Computed values

When diffusion of interstitial ruthenium in titanium(III) nitride (TiN) (space group Fm-3m, No. 225) is calculated with HSE06 on r2SCAN geometries (remark: not checked against measurements; a hybrid on so coarse a k-mesh is unreliable in a metal), the Em (3D) is 0.74 eV. We ran rev-vdW-DF2 on the CO adsorbate on a tetragonal MoSi2(112) slab with Si termination and a pre-existing O adlayer of 7.3 atoms nm⁻² (1.24 nm² cell) (remark: the surface itself rearranges; the layer rearranges into a lower form than its reference; the layer has a lower arrangement that the search missed; may include a further rebuilding of the surface) and found that its sum of net atomic Bader charges over the adsorbate is -0.50 e, its work function change upon adsorption, ΔΦ is 0.04 eV and its highest harmonic wavenumber of the adsorbate is 1865 cm^-1.